Simulation summary

[LDA+U] U2S3OCl4 (R3m): calculated Eg = 1.9 eV
[r²SCAN] orthorhombic Co₃In₁₂Ni (Amm2, orthorhombic): avg. distance from Ni to its 9 NNs = 2.700 Å
[GGA-PBEsol] CuHfPd, (110) surface slab, about 7 Å thick, with Mn for the outermost Cu: WF = 4.4 eV
[PBEsol+DMFT] orthorhombic FeK₂NaO₃ (Cmme, orthorhombic), As(O) defect (next to 1 Fe), 1 in 12: largest lasting magnetic moment of any d shell in the paramagnetic regime = 4.647 μB, highest instantaneous on-site magnetic moment of the d electrons = 4.679 μB
[rev-vdW-DF2] In2Ga2N3As (R3m), (11-20) surface, 7.1 Å film: CBM depth below vacuum = 4.8 eV
[PET-MAD-S 1.6 (machine-learned potential)] tetragonal Ag₃Cu₇ (P4/mmm, tetragonal): formation energy = 0.1 eV per atom
[r²SCAN] trigonal RaS₃Sr₂ (P3̄m1, trigonal), Sr(Ra)⁰ defect, 24-atom cell, from the pure elements: E_form = -0.3 eV
[PET-MAD-S 1.6 (machine-learned potential)] trigonal Cs₂F₆Pb (P3̄m1, trigonal) (remark: without LO-TO splitting): highest Γ-point phonon frequency = 502 1/cm